At the rev-vdW-DF2 level, CH3CCH adsorbed on C54-TiSi2(111) with Si termination shows a minimum adsorbate–surface C–Si distance of 1.87 Å, a minimum adsorbate–surface C–Ti distance of 2.42 Å, a d_C–H of the adsorbed species of 1.10 Å and a largest C-C bond length inside the adsorbate of 1.51 Å. According to rev-vdW-DF2, CH3C(CH2)N/MoSi2(10-11) (hexagonal phase, Si termination) has a minimum adsorbate–surface C–Si distance of 1.99 Å, a minimum adsorbate–surface N–Si distance of 1.83 Å, a minimum adsorbate–surface N–Mo distance of 2.16 Å, a longest C-H bond length in the adsorbate of 1.11 Å, a length of the C–C bond in the adsorbed state of 1.50 Å and a d_C–N of the adsorbed species of 1.30 Å. According to rev-vdW-DF2, CHNH adsorbed on Si-terminated ZrSi2(021) (axes c < a < b) has a minimum adsorbate–surface C–Si distance of 1.89 Å, a minimum adsorbate–surface N–Zr distance of 2.27 Å, a d_C–H of the adsorbed species of 1.10 Å, a d_C–N of the adsorbed species of 1.30 Å and a d_N–H of the adsorbed species of 1.03 Å. At the rev-vdW-DF2 level, ZnEt2 adsorbed on bare CoSi2(111), ending in a Si-Co-Si trilayer (coverage 0.91 per nm², reacted: split into ZnC2H5 (on Co and Si) and C2H5 (on Si), 1 Zn-C bond opened) shows a shortest C-Si bond length between adsorbate and surface of 1.92 Å. At the rev-vdW-DF2 level, CH2NH adsorbate on PtSi(011) with Si termination, indexed with axes b < a < c shows a minimum adsorbate–surface C–Si distance of 1.97 Å, a minimum adsorbate–surface N–Si distance of 1.75 Å, a d_C–H of the adsorbed species of 1.10 Å, a d_C–N of the adsorbed species of 1.49 Å and a d_N–H of the adsorbed species of 1.02 Å. At the rev-vdW-DF2 level, c-C(CHCH3)CCHCHCH on NiSi(111) with mixed Ni/Si termination shows a minimum adsorbate–surface C–Si distance of 1.91 Å, a minimum adsorbate–surface C–Ni distance of 2.06 Å and a largest C-C bond length inside the adsorbate of 1.54 Å. At the rev-vdW-DF2 level, surface-bound HCN on silicon-terminated NbSi2(10-12) shows a minimum adsorbate–surface C–Si distance of 1.87 Å, a minimum adsorbate–surface C–Nb distance of 2.37 Å, a minimum adsorbate–surface N–Si distance of 1.82 Å, a minimum adsorbate–surface N–Nb distance of 2.28 Å, a d_C–H of the adsorbed species of 1.10 Å and a d_C–N of the adsorbed species of 1.40 Å. At the rev-vdW-DF2 level, CH2CHCH adsorbed on Si-terminated Mo5Si3(110) shows a minimum adsorbate–surface C–Si distance of 1.86 Å, a minimum adsorbate–surface C–Mo distance of 2.42 Å, a longest C-H bond length in the adsorbate of 1.10 Å and a largest C-C bond length inside the adsorbate of 1.50 Å. According to rev-vdW-DF2, CHCHCHCHCH on Si-terminated RhSi(011) (MnP prototype, axes b < a < c) has a minimum adsorbate–surface C–Si distance of 1.87 Å, a minimum adsorbate–surface C–Rh distance of 2.23 Å and a largest C-C bond length inside the adsorbate of 1.49 Å. According to rev-vdW-DF2, CH3C/ScSi(010) (Sc/Si-terminated, axis convention c < a < b) has a minimum adsorbate–surface C–Si distance of 2.01 Å, a minimum adsorbate–surface C–Sc distance of 2.22 Å, a minimum adsorbate–surface H–Sc distance of 2.21 Å, a length of the C–C bond in the adsorbed state of 1.51 Å and a longest C-H bond length in the adsorbate of 1.15 Å. At the rev-vdW-DF2 level, Ru/Si-terminated CsCl-structured RuSi(110) with adsorbed cyclo[CCHCHCHCH] shows a minimum adsorbate–surface C–Si distance of 1.86 Å, a minimum adsorbate–surface C–Ru distance of 2.26 Å, a largest C-C bond length inside the adsorbate of 1.46 Å and a d_C–H of the adsorbed species of 1.09 Å. At the rev-vdW-DF2 level, C2 adsorbed on Si-terminated NiSi2(111) shows a minimum adsorbate–surface C–Si distance of 1.85 Å, a minimum adsorbate–surface C–Ni distance of 2.20 Å and a length of the C–C bond in the adsorbed state of 1.27 Å. At the rev-vdW-DF2 level, C2H5 adsorbate on IrSi(011) with Si termination, indexed with axes b < a < c shows a minimum adsorbate–surface C–Si distance of 1.90 Å, a d_C–H of the adsorbed species of 1.10 Å and a length of the C–C bond in the adsorbed state of 1.53 Å. According to rev-vdW-DF2, adsorbed CH3CH2CHC on Si-terminated tetragonal WSi2(112) has a minimum adsorbate–surface C–Si distance of 1.86 Å, a minimum adsorbate–surface C–W distance of 2.27 Å and a largest C-C bond length inside the adsorbate of 1.52 Å. At the rev-vdW-DF2 level, surface-bound CH on silicon-terminated Mo3Si(110) shows a minimum adsorbate–surface C–Si distance of 1.91 Å, a minimum adsorbate–surface C–Mo distance of 2.11 Å and a d_C–H of the adsorbed species of 1.10 Å. At the rev-vdW-DF2 level, CHNH* on Si-terminated HfSi(210) (cell axes b < c < a) shows a minimum adsorbate–surface C–Si distance of 1.85 Å, a minimum adsorbate–surface C–Hf distance of 2.35 Å, a minimum adsorbate–surface N–Hf distance of 2.19 Å, a d_C–H of the adsorbed species of 1.10 Å, a d_C–N of the adsorbed species of 1.39 Å and a d_N–H of the adsorbed species of 1.03 Å. At the rev-vdW-DF2 level, Si-precovered Rh(111) (15.9 Si per nm²) with adsorbed C2H2 (A = 1.01 nm²) shows a minimum adsorbate–surface C–Si distance of 1.82 Å, a longest C-H bond length in the adsorbate of 1.10 Å and a length of the C–C bond in the adsorbed state of 1.41 Å. At the rev-vdW-DF2 level, the CH3NCH2 adsorbate on the Si/Ti-terminated Ti5Si3(0001) facet (remark: the program warned about an electronic state) shows a minimum adsorbate–surface C–Si distance of 2.08 Å, a minimum adsorbate–surface C–Ti distance of 2.19 Å, a minimum adsorbate–surface H–Ti distance of 2.04 Å, a minimum adsorbate–surface N–Ti distance of 2.10 Å, a longest C-H bond length in the adsorbate of 1.16 Å and a longest C-N bond length in the adsorbate of 1.47 Å. According to rev-vdW-DF2, the CH3CH2C adsorbate on the Co/Si-terminated CoSi(100) facet has a minimum adsorbate–surface C–Si distance of 1.82 Å, a minimum adsorbate–surface C–Co distance of 2.17 Å, a length of the C–C bond in the adsorbed state of 1.52 Å and a longest C-H bond length in the adsorbate of 1.14 Å. According to r2SCAN+rVV10, AlMe3 adsorbed on bare 4H-SiC(11-20) (non-dissociative adsorption, θ = 0.93 nm⁻²) has a shortest C-Si bond length between adsorbate and surface of 1.91 Å, a shortest Al-C bond length between adsorbate and surface of 1.93 Å, a largest change in Al–C bond distance upon adsorption of 0.293 Å and a largest change in C–H bond distance upon adsorption of 0.017 Å.